Calculated properties

r2SCAN on HSE06 geometries run on zinc-blende SiC, carbon–carbon complex (CSi–CSi), 3C polytype, charge +1, spin 1/2, about Cs symmetry, nucleus: C with 1 C at 1.53 Å and 3 Si at 1.96 to 1.97 Å, 3.15 Å from the atom with the most spin, mean of 2 alike (remark: in a test radical the isotropic part was over 25% off the all-electron value) finished: isotropic ¹³C hyperfine coupling constant = 8.79 MHz, dipolar part of the ¹³C hyperfine interaction, (A∥ − A_iso)/2 = 3.02 MHz
DD-PBE0 on HSE06 geometries run on C (Fd-3m), boron–boron complex (BC–BC), charge -1, spin 1/2, about D3d symmetry, nucleus: C with 4 C at 1.53 to 1.55 Å, 2.54 Å from the atom with the most spin, mean of 12 alike finished: isotropic ¹³C hyperfine coupling constant = -0.09 MHz, dipolar part of the ¹³C hyperfine interaction, (A∥ − A_iso)/2 = 0.58 MHz, net spin within the atom's Voronoi cell = 0.002 electrons
DD-PBE0 on HSE06 geometries run on baddeleyite-type HfO2, carbon–calcium complex (CO–CaHf), charge 0, spin 1, on the O site with 3 Hf at a mean 2.08 Å, about C1 symmetry, nucleus: C with 1 O at 1.33 Å, 3 Hf at 2.34 to 2.75 Å and 1 Ca at 2.42 Å, part of the defect and with the most spin finished: isotropic ¹³C hyperfine coupling constant = 58.9 MHz, dipolar part of the ¹³C hyperfine interaction, (A∥ − A_iso)/2 = -31.7 MHz, net spin within the atom's Voronoi cell = 1.243 electrons
HSE06 run on α-Al2O3 (R-3c), carbon–yttrium complex (CO–YAl), charge +1, spin 1/2, about C1 symmetry, nucleus: C with 1 O at 1.54 Å, 3 Al at 1.98 to 2.10 Å and 1 Y at 2.49 Å, part of the defect and with the most spin (remark: a lower, rearranged state exists) finished: isotropic ¹³C hyperfine coupling constant = 73.3 MHz, dipolar part of the ¹³C hyperfine interaction, (A∥ − A_iso)/2 = 71.1 MHz, net spin within the atom's Voronoi cell = 0.700 electrons, net s-electron spin within the atom's projector augmented-wave sphere = 0.024 electrons, p-orbital spin population in the atom's PAW sphere = 0.381 electrons